MACE-MPA-0 (machine-learned potential) predicts that FeRuB2 (Imm2) has a minimum optical phonon frequency ω_min at the Γ point (imaginary modes negative) of 179.4 cm⁻¹.

MACE-MPA-0 (machine-learned potential) predicts that LaCu2Ga3 (P6/mmm) has a minimum optical phonon frequency ω_min at the Γ point (imaginary modes negative) of 56.99 cm⁻¹.

PET-MAD-S 1.6 (machine-learned potential) predicts that alpha-ThSi2-type lanthanum digermanide (I41/amd) (under uniaxial strain of +0.5% in the [001] direction) has a minimum optical phonon frequency ω_min at the Γ point (imaginary modes negative) of -26.39 cm⁻¹.

DFT (PBEsol) gives Sr4B2O6BrCl (P3m1) (in the Ba4B2O6BrCl lattice) a minimum optical phonon frequency ω_min at the Γ point (imaginary modes negative) of 37.96 cm⁻¹, an average ε_∞ of 2.924, an orientationally averaged refractive index in the long-wavelength limit of 1.710 and a signed birefringence (n_ε − n_ω) of -0.073.

PET-OMAD-S (machine-learned potential) gives GaB3Sb2As2 (Cm) (under uniaxial strain of -1% in the [010] direction) a minimum optical phonon frequency ω_min at the Γ point (imaginary modes negative) of 65.34 cm⁻¹.

r2SCAN meta-GGA predicts that AuNCO (R-3) (at a pressure of 4 GPa) has a minimum optical phonon frequency ω_min at the Γ point (imaginary modes negative) of 19.69 cm⁻¹, an average ε_∞ of 4.683, an orientationally averaged refractive index in the long-wavelength limit of 2.164 and a signed birefringence (n_ε − n_ω) of 0.262.

HSE06 hybrid DFT predicts that KLi2PS4 (I-42m) has a minimum optical phonon frequency ω_min at the Γ point (imaginary modes negative) of 86.59 cm⁻¹.

r2SCAN meta-GGA gives Ni4Ag (R-3m) (in the Pd4Ag lattice) (remark: doubtful: the run may have ended in a false, metastable or unconverged electronic or spin state) a minimum optical phonon frequency ω_min at the Γ point (imaginary modes negative) of -129.1 cm⁻¹.

DFT (PBEsol) gives Sr2BiSbO6 (R-3) a minimum optical phonon frequency ω_min at the Γ point (imaginary modes negative) of 75.49 cm⁻¹, an average ε_∞ of 5.133, an orientationally averaged refractive index in the long-wavelength limit of 2.266 and a signed birefringence (n_ε − n_ω) of -0.101.

DFT (PBEsol) gives Li2SiO3 (lithium metasilicate) (Cc) a minimum optical phonon frequency ω_min at the Γ point (imaginary modes negative) of 184.8 cm⁻¹, an average ε_∞ of 2.738 and an orientationally averaged refractive index in the long-wavelength limit of 1.655. In experiments on Li2SiO3 (amorphous), the refractive index is 1.559 (at 589 nm).

vdW-DF2 predicts that hexagonal diamond tin (P63/mmc) (-1.5% isotropic strain within the (0001) plane) has a minimum optical phonon frequency ω_min at the Γ point (imaginary modes negative) of 26.76 cm⁻¹.

r2SCAN+D3(BJ) gives Sr2GeO4 (strontium orthogermanate) (P21/m) a minimum optical phonon frequency ω_min at the Γ point (imaginary modes negative) of -26.89 cm⁻¹, an average ε_∞ of 3.098 and an orientationally averaged refractive index in the long-wavelength limit of 1.760.